DFT results

alpha-alumina, pair made of a C-on-Al substitution and a Zr-on-Al substitution, charge +1, spin 1/2, about C3 symmetry / HSE06 (remark: this charge is never the stable one) / spin population summed over all Al atoms: 0.04 electrons / spin population summed over all C atoms: 0.67 electrons / spin population summed over all O atoms: 0.28 electrons / spin population summed over all Zr atoms: 0.01 electrons